Computed values

amorphous phase of InGaZnO₄ (3 K/ps quench), O atom (neighbours Ga at 2.00 Å (which has 5 O), Zn at 2.10 Å (4 O), In at 2.14 Å (5 O), In at 2.43 Å (6 O); 1.91 Å from the defect) at an O vacancy (charge +2; the missing O was bonded to 2 In and 2 Ga; nearest metals Ga at 2.0 Å, Ga at 2.3 Å, In at 2.5 Å, In at 2.5 Å and Ga at 3.0 Å), broadening of 1 eV, energy axis shifted so the ZnO peak matches experiment by LAK with a full core hole on r2SCAN geometries (remark: not checked against measurements; a learned potential made the glass) -> peak cross-section of the O K-edge absorption (1st of 2 peaks) 1.18 Mb, peak cross-section of the O K-edge absorption (2nd of 2 peaks) 0.52 Mb
3C-silicon carbide, aluminum–aluminum complex (Al_Si–Al_Si), 3C polytype, charge -1, spin 1/2, about C2v symmetry, nucleus: C with 3 Si at 1.85 to 1.87 Å and 1 Al at 2.01 Å, 3.13 Å from the atom with the most spin, mean of 2 alike by PBEsol on HSE06 geometries -> isotropic ¹³C hyperfine coupling a 12.4 MHz, axial ¹³C hyperfine coupling b (A∥ = a + 2b) 10.5 MHz, net spin on the atom (in its Voronoi cell) 0.104 electrons
V_As near the HfO₂/InAs(001) interface (In-terminated InAs), d = 8.1 Å from interface 1 on the InAs side, upper InAs (001) face with cation termination contacting HfO₂, 4×In coordination by DFT-HSE06 (remark: one site in one model; one charge is only metastable; this method missed its lab check) -> vertical level above valence band of InAs (charge +1 to 0) 1.08 eV, relaxation energy after the vertical transition (charge +1 to 0) 0.32 eV, vertical level above valence band of InAs (charge 0 to +1) 0.31 eV, relaxation energy after the vertical transition (charge 0 to +1) 0.45 eV, mass-weighted displacement ΔQ between the charge states (+1/0) 10.9 amu^½ Å
single Ge adatom on Si(100)-(2×1):Cl (1 Cl per Si dimer atom) by DFT-PBEsol (remark: the same calculation in r2SCAN+rVV10 missed its lab check on barriers; the adatom is metastable, as it's lower once it enters or rearranges the surface; it may sink or react before it hops) -> hopping diffusion barrier in the easiest direction 1.371 eV
single oxygen vacancy flanked by 2 N that substitute for 2 O, near the interface of amorphous Al₂O₃ on amorphous InGaZnO₄, depth in a-InGaZnO₄ = 0.2 Å, relative to interface 1 by DFT-HSE06 (remark: one site in one model; involves a charge at which two N have bonded as N2 or its anion; the defect moves or rebonds away from this site; this method missed its lab check) -> isotropic N-14 hyperfine coupling of the atom with the most spin (charge state +3) 32.5 MHz
first intermediate in the aqueous cleavage of the Si-Si bond of SiH2(NH2)-SiH3 (a cluster model of silicon-rich nitride) by F⁻, 3 further explicit waters, etchant at 1 mol/L, associative path; at this point: adduct by ωB97M-V/SMD//B3LYP-D4 -> Si-Si Wiberg bond order (bond to the leaving group) 0.95, intrinsic atomic orbital charge on the central Si 0.86 e, intrinsic atomic orbital charge on the leaving Si 0.30 e, Si-F Wiberg bond order (new bond) 0.26
reaction Pt(CH3)3(Cp)* → Pt(CH3)2(Cp)* + CH3* on Si-terminated PtSi(011) (axes b < a < c) precovered with 17.7 Pt per nm², simulation cell of 1.58 nm² in the surface plane by r2SCAN+rVV10//rev-vdW-DF2 (remark: the same calculation in rev-vdW-DF2 missed its lab check on clean surfaces' barriers; the barrier may be far too high, as the path may not begin at the reactant's lowest pose; it binds differently on the clean surface) -> energy of the transition state less that on the clean surface, both relative to the gas -0.57 eV
Co(0001) with 1.2×10¹⁴ F/cm² on its terrace, etch step *CoF + *F → CoF2(g) (the Co is an adatom, and takes F from the terrace), lateral cell area of 0.84 nm² by RPBE//r2SCAN+rVV10 (remark: not checked against measurements; its electronic state is in doubt; the initial surface has a lower form; the open-shell product is less sure) -> reaction energy (to the separated products) 1.72 eV
rearranged form of amorphous SiO2 with F, one impact of a neutral 25 eV H atom, incident along the normal, on a line that passes 0.56 Å from F 1.4 Å below the top and 0.92 Å from Si 2.3 Å below the top, slab at 0 K by r2SCAN molecular dynamics (remark: one trajectory, not a mean; a learned potential made the glass) -> greatest recoil energy of any of the slab's F atoms 1.04 eV
single antimony atom on the (111) face of nickel by r2SCAN+rVV10 (remark: not checked against measurements) -> adsorption energy from the free atom (negative if bound) -4.206 eV
hydroxylated m-HfO₂(-111) with 2.3 terminal and 2.3 bridging OH groups per nm², band of the bend of OH bonded to two Hf (the 4th highest in wavenumber of 6 such; one mode per cell) at the reacting site after the step O-H* + TaCl5 → O-TaCl4* + HCl, lateral cell size 1.3 nm² by r2SCAN+rVV10 (remark: not checked against measurements; the product may have lower forms) -> infrared intensity (per cell, field normal to the surface) 1.8 km/mol
a-InGaZnO (In:Ga:Zn = 3:2:1), O atom (bonded to 2 In and 1 Ga; 1.71 Å from the defect) at interstitial H (charge +1; as a hydroxyl; nearest metals In at 2.4 Å, In at 2.6 Å, Ga at 3.0 Å, In at 3.1 Å and In at 3.3 Å) by DFT-r2SCAN (remark: such values missed their lab check; a learned potential made the glass) -> quadrupole coupling C_Q of ¹⁷O 1.54 MHz, field-gradient asymmetry η 0.69